DFT results

Formula  Method  Remark  Closest Ru separation at the diffusion saddle point (lowest-barrier hop) [angstrom]  Adatom height at the transition state of the easiest hop, relative to the clean surface's outermost atom [angstrom]  Bader charge at the saddle point of the lowest-barrier hop [e]  Magnitude of the adatom's Hirshfeld magnetic moment (spin only) at the easiest hop's transition state [μB]
a single Cl adatom on Ru(0001)  r2SCAN+rVV10  the program warned about an electronic state  2.42  2.02  -0.49  0.00